| Formula | Symmetry | Case | Theory | Remark | Work function φ [eV] |
|---|---|---|---|---|---|
| InCu$_2$Ba(10$\bar{1}$0) surface | P6$_3$/mmc | 7.8 Å slab | PBEsol | - | 3.04 |
| Ag$_4$Au(10$\bar{1}$1) surface | R$\bar{3}$m | 7.4 Å slab | vdW-DF-C09 | - | 4.38 |
| InPtRhSc(100) surface | I$\bar{4}$m2 | 10.7 Å slab | HSE12s | - | 3.94 |
| Rh$_2$Sc$_3$ | - | film with its surfaces parallel to the (0001) planes, approximately 11 Å thick, with Zr on the outermost Sc sites | MS1 | - | 2.65 |
| BiLu$_2$O$_2$(101) surface | I4/mmm | 7.2 Å slab | PBEsol | doubtful | 2.90 |
| Al$_5$NbTi$_2$(100) surface | I4/mmm | 5.9 Å slab | HISS | - | 4.46 |
| AlGa$_2$Ni$_4$Y(10$\bar{1}$0) surface | R$\bar{3}$m | 3.5 Å slab | HSE06 | doubtful | 3.48 |
| Al$_2$Sr(11$\bar{2}$0) surface | P6/mmm | 13.9 Å slab | LDA | - | 3.89 |
| Y2Pd4Sn | R-3m | (10-11) surface, 7.7 Å film | TM | - | 3.30 |
| Ag$_2$Zr(100) surface | I4/mmm | 3.5 Å slab | LDA | doubtful | 3.94 |
| TaWSi4 | P4/mmm | (101) surface, 12.0 Å film | PBEsol | - | 5.02 |
| InAu$_3$ | - | film with its surfaces parallel to the (001) planes, approximately 10 Å thick, with Sb on the outermost In sites | PBEsol | - | 4.66 |
| AlGaCu(100) surface | P4/nmm | 22.4 Å slab | r²SCAN+D3(BJ) | - | 4.58 |
| Al$_2$CuAu$_4$Mg(10$\bar{1}$0) surface | R$\bar{3}$m | 6.4 Å slab | vdW-DF3-opt1 | doubtful: the cells may differ in a second way, such as a distortion that only some of them made, so their differences needn't come from the stated change | 4.63 |
| Nb6CN2 | P-31m | (10-10) surface, 4.6 Å film | r²SCAN+SOC | - | 3.40 |
| Ga$_3$Nb$_5$ | - | film with its surfaces parallel to the (101) planes, approximately 11 Å thick, with Hf on the outermost Nb sites | r2SCAN | - | 3.76 |
| CaBaSb(100) surface | P4/nmm | 9.9 Å slab | r2SCAN | - | 2.72 |
| AlCuRhSc(110) surface | F$\bar{4}$3m | 13.1 Å slab | HSE06 | - | 3.92 |
| Nb2PdSi2 | P4/mbm | (100) surface, 9.6 Å film | r2SCAN | - | 3.81 |
| Zn$_6$HfSc$_2$(10$\bar{1}$0) surface | P6/mmm | 6.4 Å slab | HSE06 | - | 4.23 |
| In$_8$Ag(100) surface | I4/mmm | 19.6 Å slab | r2SCAN | - | 3.98 |
| Al$_8$Rh(100) surface | I4/mmm | 12.6 Å slab | PBEsol | - | 4.01 |
| Mn$_6$CN$_2$(11$\bar{2}$0) surface | P$\bar{3}$1m | 4.7 Å slab | HSE06 | doubtful | 3.21 |
| Ta$_2$Zr(10$\bar{1}$0) surface | P6$_3$/mmc | 4.8 Å slab | HSE06 | - | 3.86 |
| Ni$_2$MoSi$_2$(100) surface | P4/mbm | 6.7 Å slab | r2SCAN | - | 5.15 |
| In$_4$SbSe$_3$(100) surface | I4/mmm | 14.7 Å slab | r2SCAN | - | 4.21 |
| ZrScSi(100) surface | P4/nmm | 16.0 Å slab | r2SCAN | - | 3.42 |
| Rh$_4$NbHf$_5$(110) surface | P4/mmm | 4.7 Å slab | vdW-DF2 | - | 4.18 |
| Ir$_2$RhTe$_6$(110) surface | C2/m | 7.9 Å slab | HISS | - | 5.32 |
| FeCo4 | R-3m | (0001) surface, 12.0 Å film | r2SCAN | - | 4.30 |
| NbTaN(10$\bar{1}$0) surface | P$\bar{3}$m1 | 10.7 Å slab | HSE06 | - | 3.79 |
| MnAu2Zn | - | (110) film, about 9 Å thick, with Pt for the outermost Au | HSE06 | - | 4.63 |